## LuSBr (Pmmn)
r2SCAN+rVV10 results
mean Bader basin volume (Lu): 13.8 Å³
mean Bader basin volume (S): 30.3 Å³
mean Bader basin volume (Br): 38.3 Å³

## orthorhombic Li7N2Br (Cmmm, no. 65)
r2SCAN meta-GGA results
mean Bader basin volume (Li): 3.7 Å³
mean Bader basin volume (N): 31.8 Å³
mean Bader basin volume (Br): 41.2 Å³

## monoclinic Bi5SnPt3 (P2/m, no. 10)
r2SCAN+rVV10 results
mean Bader basin volume (Pt): 24.4 Å³
mean Bader basin volume (Sn): 23.1 Å³
mean Bader basin volume (Bi): 27.2 Å³

## orthorhombic Ga7InMg3 (Cmcm, no. 63)
r2SCAN meta-GGA results
mean Bader basin volume (Mg): 7.9 Å³
mean Bader basin volume (In): 30.8 Å³
mean Bader basin volume (Ga): 23.7 Å³

## CsV4Se8O24Cl (I4)
r2SCAN+U results
mean Bader basin volume (Cs): 43.2 Å³
mean Bader basin volume (V): 7.1 Å³
mean Bader basin volume (Se): 15.6 Å³
mean Bader basin volume (Cl): 29.1 Å³
mean Bader basin volume (O): 15.2 Å³

## Tl2AgCuCl5 (Cmc21)
r2SCAN+U+rVV10 results
mean Bader basin volume (Tl): 27.3 Å³
mean Bader basin volume (Ag): 18.6 Å³
mean Bader basin volume (Cu): 13.3 Å³
mean Bader basin volume (Cl): 26.9 Å³

## tetragonal Ba2S3 (I4_1md, no. 109)
r2SCAN+rVV10 results
mean Bader basin volume (Ba): 26.1 Å³
mean Bader basin volume (S): 30.0 Å³

## HfNiAu (I4mm)
r2SCAN meta-GGA results
mean Bader basin volume (Hf): 12.8 Å³
mean Bader basin volume (Ni): 14.5 Å³
mean Bader basin volume (Au): 21.1 Å³

## Sr3MgGe2 (Ibam)
r2SCAN meta-GGA results
mean Bader basin volume (Sr): 23.7 Å³
mean Bader basin volume (Mg): 8.6 Å³
mean Bader basin volume (Ge): 54.5 Å³

## orthorhombic Bi2Ag4O5 (Pnna, no. 52)
r2SCAN meta-GGA results
mean Bader basin volume (Ag): 18.9 Å³
mean Bader basin volume (Bi): 21.4 Å³
mean Bader basin volume (O): 12.7 Å³

## tetragonal SnPd2Ni2Si (P4mm, no. 99)
r2SCAN meta-GGA results
mean Bader basin volume (Ni): 11.9 Å³
mean Bader basin volume (Pd): 17.2 Å³
mean Bader basin volume (Sn): 16.6 Å³
mean Bader basin volume (Si): 10.6 Å³

## trigonal Zn2AuSc3 (P-3m1, no. 164)
r2SCAN meta-GGA results
mean Bader basin volume (Sc): 11.8 Å³
mean Bader basin volume (Au): 30.9 Å³
mean Bader basin volume (Zn): 23.2 Å³

## tetragonal In3AgSr (I4mm, no. 107)
r2SCAN meta-GGA results
mean Bader basin volume (Sr): 21.6 Å³
mean Bader basin volume (Ag): 26.9 Å³
mean Bader basin volume (In): 28.4 Å³

## tetragonal In3Y5 (I4/mcm, no. 140)
r2SCAN meta-GGA results
mean Bader basin volume (Y): 20.3 Å³
mean Bader basin volume (In): 42.4 Å³

## orthorhombic C3H8CoN2O6 (P2_12_12_1, no. 19)
r2SCAN+U+rVV10 results
mean Bader basin volume (N): 13.8 Å³
mean Bader basin volume (H): 4.3 Å³
mean Bader basin volume (Co): 9.2 Å³
mean Bader basin volume (C): 6.4 Å³
mean Bader basin volume (O): 15.7 Å³

## FrRa2Zn2F9 (R3m)
r2SCAN meta-GGA results
mean Bader basin volume (Fr): 30.9 Å³
mean Bader basin volume (Ra): 26.3 Å³
mean Bader basin volume (Zn): 8.8 Å³
mean Bader basin volume (F): 13.8 Å³

## monoclinic Sn3InIr2Sr2 (Cm, no. 8)
r2SCAN meta-GGA results
mean Bader basin volume (Sr): 19.2 Å³
mean Bader basin volume (Ir): 26.9 Å³
mean Bader basin volume (In): 24.6 Å³
mean Bader basin volume (Sn): 25.8 Å³

## rhombohedral OsNi3Ce2 (R-3m, no. 166)
r2SCAN meta-GGA results
mean Bader basin volume (Ce): 17.8 Å³
mean Bader basin volume (Ni): 13.3 Å³
mean Bader basin volume (Os): 19.0 Å³

## orthorhombic Zn5La2Si (Cmcm, no. 63)
r2SCAN meta-GGA results
mean Bader basin volume (La): 22.6 Å³
mean Bader basin volume (Zn): 18.0 Å³
mean Bader basin volume (Si): 26.4 Å³

## Y4MgZn (P4/mmm)
r2SCAN meta-GGA results
mean Bader basin volume (Y): 25.2 Å³
mean Bader basin volume (Mg): 32.5 Å³
mean Bader basin volume (Zn): 30.7 Å³

## Fe2Ru3Ir7 (Fmmm)
r2SCAN meta-GGA results
mean Bader basin volume (Fe): 9.4 Å³
mean Bader basin volume (Ru): 13.2 Å³
mean Bader basin volume (Ir): 15.3 Å³

## hexagonal AlHfCu2 (P6_3/mmc, no. 194)
r2SCAN meta-GGA results
mean Bader basin volume (Cu): 17.8 Å³
mean Bader basin volume (Hf): 14.3 Å³
mean Bader basin volume (Al): 9.8 Å³

## tetragonal BeZnTe2 (P-4m2, no. 115)
r2SCAN+rVV10 results
mean Bader basin volume (Zn): 16.4 Å³
mean Bader basin volume (Be): 3.2 Å³
mean Bader basin volume (Te): 40.6 Å³

## tetragonal Fe2NdGe2 (I4/mmm, no. 139)
r2SCAN meta-GGA results
mean Bader basin volume (Nd): 19.2 Å³
mean Bader basin volume (Fe): 14.0 Å³
mean Bader basin volume (Ge): 20.3 Å³